DFT results

compound; case; functional; remark; SAM formation energy per molecule vs the unfunctionalized surface and gas-phase precursor (negative if exothermic) [eV]
bare tetragonal SrTiO3(001), SrO-ended; ordered monolayer of the sulfonic acid C12H26O3S (R-SO3H → RSO3* + H*, R = dodecyl, H* on a surface anion), 4.95 molecules per nm², 3 per cell; r²SCAN+rVV10 on rev-vdW-DF2 geometries; not checked against measurements; -3.67